Formula; Space group; Case; Method; Remark; E_vac − E_CBM [eV]; experiment
Ga2AlP3; P3m1; (11-20) surface, 5.8 Å film; PBE; -; 5.0; -
CuPt-ordered GaInAs2; R3m; (11-20) surface, 6.2 Å film; LDA; -; 4.9; -
trigonal Ca2HN; P-3m1; (11-20) surface, 3.5 Å thick film; PBE; -; 1.3; -
hexagonal Br5Mg4P; P-62m; (10-10) surface, 13.6 Å thick film; revPBE+D3(BJ); -; 3.4; -
rhombohedral MgN2Zr; R-3m; (11-20) surface, 6.4 Å thick film; HSE06; -; 2.0; -
F2Sr; -; thin (110)-oriented layer, thickness ~8 Å, Pb replacing the outermost Sr atoms; HSE06@PBE; -; 1.5; -
hexagonal BeSiZr; P63/mmc; (11-20) surface, 7.4 Å thick film; HSE06; doubtful: the k-points may have missed a band edge, or a crossing of bands; 4.3; -
zinc-blende CdSe; -; (1 1 0) surface, 6.5 Å thick film; HSE06@PBE; -; 3.9; CdSe (P63mc): electron affinity = 4.95 eV (approximate value)